Simulation summary

With r2SCAN+rVV10, we obtain for MnNiCl6 (P-31m) a largest spin moment on one atom of 3.007 μB. With LDA, we obtain for OsS2I12 (C2/m) a largest spin moment on one atom of 0.884 μB. With PBEsol, we obtain for cubic perovskite FeSrO3 (Pm-3m) (120° spiral magnetic order) a largest spin moment on one atom of 2.791 μB, an energy relative to the parallel start of 203.6 meV per Fe atom and a density of states within about 0.4 eV of the Fermi level of 0.360 states/eV per atom. In experiments on FeSrO3 (cubic perovskite, Pm-3m), the ordered moment is 2.7 μB (for Fe, 77 K, stoichiometric, helical order). Calculations on Zn6Fe (Fm-3m) ((111)-plane biaxial strain: +2%) with PBEsol (remark: doubtful) yield a largest spin moment on one atom of 1.359 μB. Calculations on Y2CoMnO6 (R-3) with HSEsol yield a largest spin moment on one atom of 3.259 μB. With r2SCAN-L, we obtain for WCoY2O6 (R-3) a largest spin moment on one atom of 1.849 μB. Calculations on MoPO4 (Cmcm) (P = 15 GPa) with HSE06 (remark: not the ground state) yield a largest spin moment on one atom of 2.600 μB. With revTPSS, we obtain for MnFe (Pm-3m) (remark: doubtful: the result may owe much to the strain of another method's geometry) a largest spin moment on one atom of 2.063 μB.